Computed values

Q: What does DFT (PBEsol) give for LaY2In3Se6 (space group C2/m) (C2/m order with 67% unlike pairs)?
A: The volume is 28.2 Å³ per atom.

Task: estimate the DFT-LDA result for ZrNbC (space group P3̄m1) (at 10 GPa).
Answer: calculated band gap 0.00 eV

Task: estimate the AM05 result for Y₂Sc₂InN₅ (space group C2/m).
Answer: energy relative to the Imm2 order -6.365 meV/atom

Q: What does r2SCAN meta-GGA give for C2H8ZnN2O4Te2 (space group P21/c) (at 8 GPa)?
A: The calculated band gap is 2.30 eV.

Task: estimate the r2SCAN meta-GGA result for V₄CrMn₃ (space group P4/mmm).
Answer: volume 11.8 Å³ per atom

Task: estimate the r2SCAN meta-GGA result for CeCoSi (space group P4/nmm).
Answer: net moment 0.42 μB per atom

Task: estimate the PET-OMat-S (machine-learned potential) result for La₂PtPd (space group Pmc2₁).
Answer: volume 25.5 Å³ per atom

Task: estimate the optB88-vdW result for Mo3Ir (space group P3m1).
Answer: density of states within about 0.4 eV of the Fermi level 1.028 states/eV per atom

Task: estimate the r2SCAN meta-GGA result for AuBe5-type UNi₅ (+3% biaxial strain in the (001) plane).
Answer: lowest optical phonon at the zone centre (negative if imaginary) 81.29 cm⁻¹

Task: estimate the MACE-MPA-0 (machine-learned potential) result for BaCa₂Sn (space group Cmcm) (-0.8% biaxial strain in the (001) plane) (remark: doubtful: it relaxed to a cell whose proportions differ from the given one's by over 8%).
Answer: energy relative to the unstrained cell 0.741 meV/atom and mean in-plane stress, positive in tension -0.374 GPa

Task: estimate the r2SCAN meta-GGA result for BaLa₂Se₃ (space group P3̄m1).
Answer: bulk modulus 59 GPa

Q: What does v2-sregTM give for BaGeBi₂ (space group Cmcm)?
A: The calculated band gap is 0.00 eV.

Q: What does HSE06 hybrid DFT give for CdZn₆Se₇ (space group R3m)?
A: The calculated smallest direct gap is 1.922 eV, the hole mass (harmonic mean over directions) is 0.455 m_e, the shear modulus (Hill average) is 26.49 GPa, the Young's modulus (Hill average) is 69.25 GPa, the elastic constant C11 is 100.5 GPa and the elastic constant C12 is 41.17 GPa.

Q: What does HSE06 hybrid DFT give for Cs₂Ca₂PAs (space group P4mm) (on the lattice of Cs2Sr2PAs)?
A: The calculated band gap is 1.77 eV.

Task: estimate the DFT (PBEsol) result for Ti₃RuZn₂ (space group P4/mmm) (remark: without LO-TO splitting).
Answer: top optical phonon 309 cm⁻¹

Q: What does HSE12s give for B₂SbAs (space group Cm)?
A: The calculated band gap is 1.20 eV.

Q: What does MACE-MPA-0 (machine-learned potential) give for Cu₂ZnGaTe₄ (space group C2)?
A: The volume is 28.2 Å³ per atom.

Task: estimate the r2SCAN meta-GGA result for Cd2Hg2SeTe3 (space group R-3m).
Answer: energy of formation -0.22 eV per atom

Q: What does MS0 give for Pd₄Ag₅ (space group C2/m) (+0.75% biaxial strain in the (001) plane)?
A: The density of states within about 0.2 eV of the Fermi level is 0.391 states/eV per atom.

Task: estimate the DFT (PBEsol) result for TiFe₄Al₈ (space group I4/mmm) (at 5 GPa).
Answer: volume 13.1 Å³ per atom

Task: estimate the r2SCAN-L result for TiRu7 (space group Fm-3m) (on the lattice of TiCo7).
Answer: density of states within about 0.2 eV of the Fermi level 0.812 states/eV per atom

Task: estimate the PET-OMat-S (machine-learned potential) result for MgCoSn₂ (space group Cmcm).
Answer: lowest optical phonon at the zone centre (negative if imaginary) 62.04 cm⁻¹

Task: estimate the r2SCAN+D3(BJ) result for zirconium pentatelluride (ZrTe₅) (space group Cmcm) (-3% biaxial strain in the (001) plane).
Answer: volume 32.2 Å³ per atom

Q: What does Stillinger-Weber (force field) give for CdZnSeTe (space group R3m) (remark: without LO-TO splitting)?
A: The top optical phonon is 301 cm⁻¹.

Q: What does HSE06 hybrid DFT give for Nb₆Cu₇ (space group R3̄m)?
A: The energy of formation is 0.11 eV per atom.

Task: estimate the PET-MAD-S 1.6+D3(BJ) (machine-learned potential) result for digallium pentatelluride (Ga₂Te₅) (space group Cmc2₁) (+0.8% uniaxial strain along [100]).
Answer: energy relative to the unstrained cell 0.357 meV/atom and uniaxial stress, positive in tension 0.436 GPa

Q: What does GLLB-SC give for Li₂HgGeS₂Se₂ (space group Fmm2) (-1% biaxial strain in the (001) plane)?
A: The mean electron mass is 0.21 electron masses.

Q: What does MACE-MPA-0 (machine-learned potential) give for Ti₂Cr (space group I4/mmm) (-3% biaxial strain in the (001) plane)?
A: The volume is 14.3 Å³ per atom.

Task: estimate the DFT-LDA result for PbCu2O3 (space group Pmmn).
Answer: density of states within about 0.4 eV of the Fermi level 0.344 states/eV per atom

Task: estimate the r2SCAN meta-GGA result for KCN5O2 (space group Cc) (-1% biaxial strain in the (001) plane).
Answer: calculated smallest direct gap 3.119 eV

Task: estimate the GW (G0W0 from r2SCAN) result for Mg₅BeSSe₅ (space group R3).
Answer: calculated smallest direct gap 4.674 eV

Q: What does EAM (force field) give for CoNi (space group Pmma) (at 20 GPa)?
A: The shear modulus (Hill average) is 85.54 GPa, the Young's modulus (Hill average) is 230.3 GPa, the Poisson's ratio (Hill average) is 0.346, the longitudinal speed of sound in a polycrystal is 6.114 km/s, the transverse speed of sound in a polycrystal is 2.965 km/s and the elastic Debye temperature is 459.9 K.
Experiment gives CoNi (fcc, Fm-3m) at ambient pressure a shear modulus of 69.6 GPa and a Young's modulus of 183.4 GPa (tensile test).